Simulation summary

| compound | space group | system | theory | remark | result |
|---|---|---|---|---|---|
| AlN(10-10), with one NH2 on each top Al and one H on each top N | - | etch step *Al + *NH2 + HCl(g) → *Al-Cl + NH3(g) (HCl turning NH2 into NH3), 0.93 nm² cell | r²SCAN+rVV10 | - | position of the slab's highest filled level prior to reaction, with the vacuum level set to zero -5.28 eV; lowest unoccupied level of the slab relative to the vacuum level before reaction -1.14 eV; E_HOMO of the reacted slab (E_vac = 0, any gas product removed) -5.61 eV; E_LUMO of the reacted slab (E_vac = 0, any gas product removed) -1.54 eV |
| the reaction cyclo[CH(SiH2)CHCHCHCH]* → (Cp)* + SiH2* on Si-terminated TiSi(210) (axes b < c < a) | - | - | rev-vdW-DF2 | not checked against measurements | reaction energy at infinite separation of the adsorbed species -0.55 eV |
| one Ir atom on free-standing monolayer 1H-MoS2 with Nb in place of one Mo | - | - | RPBE on r²SCAN+rVV10 geometries | the same calculation in r2SCAN+rVV10 missed its lab check | binding energy at the global-minimum site with respect to the free atom, positive if bound 3.28 eV; relative energy of the permeation transition state (reference: isolated atom) 0.15 eV; ΔE at the most stable site, relative to an adatom on the defect-free sheet -0.83 eV; transition-state energy of through-layer migration, adatom on the pristine layer as reference 2.59 eV |
| 4H-SiC | - | Mn on C's site, on the 2a site with 4 Si neighbours at a mean 1.89 Å | r2SCAN meta-GGA | - | net atomic charge of Mn from Bader analysis, defect charge state +2 0.18 e; net atomic charge of Mn from Bader analysis, defect charge state +1 -0.56 e; net atomic charge of Mn from Bader analysis, defect charge state 0 -0.79 e; net atomic charge of Mn from Bader analysis, defect charge state -1 -1.05 e |
| gaseous ruthenium tetroxide (RuO4) | - | Ru atom (bonded to 4 O), isolated molecule | PBEsol ΔSCF on r²SCAN+rVV10 geometries | its lab check passed, but lacked some of these elements; functionals disagree widely; less sure for a transition metal in a compound | core-level Ru 3d5/2 binding-energy shift (relative to Ru bonded to 10 C in gaseous RuCp2) 9.13 eV |
| amorphous SiO2 with a methylated surface, used as a model of SiOCH, having 2.8 Si-CH3 and 1.4 OH per square nanometer | - | reaction O-H* + Ru(EtCp)(NC4H4) → O-Ru(EtCp)* + pyrrole (Ru(EtCp)(NC4H4) = (ethylcyclopentadienyl)(pyrrolyl)ruthenium), 1.45 nm² cell, gas at 10 Pa | transition-state theory on r²SCAN+rVV10 | this method missed its lab check on sticking probabilities; one patch of a glass that a learned potential made; the slab may have a lower form | E_a(from adsorbed state, 250 °C) in the Arrhenius rate law 1.21 eV; log10 of the frequency factor for reaction of the adsorbed molecule in s⁻¹ at 250 °C 12.3; log10 of the forward rate constant from the adsorbed state (s⁻¹) at 250 °C 0.6; log10 of the back-reaction rate constant in s⁻¹ at 250 °C 8.6; log10 of the reactive uptake coefficient at 250 °C -11.4 |
| gaseous CHFBr2 | - | name: dibromofluoromethane | CCSD(T)//ωB97X-D3(BJ) | not checked against measurements | adiabatic ionisation energy to the rearranged cation 10.40 eV; adiabatic electron affinity (anion is a weakly bound complex of fragments) 1.04 eV; VDE of the anion (dissociated into weakly bound fragments) 3.82 eV |
| Mo | Im-3m | in shear on (123) along [11-1], other stresses relaxed | r2SCAN meta-GGA | not checked against measurements | critical engineering shear strain at the stress peak 24.5 % |